{"compound": "RhCl(CO)₂* → RhCl(CO)* + CO* on Rh(111) precovered with 15.9 Zn atoms/nm²", "system": "1.01 nm² cell", "method": "RPBE//rev-vdW-DF2", "energy of the transition state relative to the gas-phase reactant [eV]": 0.09, "energy of the transition state less that on the clean surface, both relative to the gas [eV]": 1.75}